DFT results

crystal; case; theory; remark; ⁷¹Ga quadrupole coupling constant (C_Q) [MHz]; η (EFG)
amorphous phase of InGaZnO₄ (270 K/ps quench); "Ga atom (bonded to 4 O; 3.16 Å from the defect) at an O vacancy holding two H (charge +2; as one H on metal and a hydroxyl; the missing O was bonded to 2 In, 1 Ga and 1 Zn; nearest metals Ga at 1.7 Å, Zn at 2.2 Å, In at 2.3 Å, In at 2.3 Å and In at 3.7 Å)"; r2SCAN; "such values missed their lab check; a learned potential made the glass"; -7.4; 0.50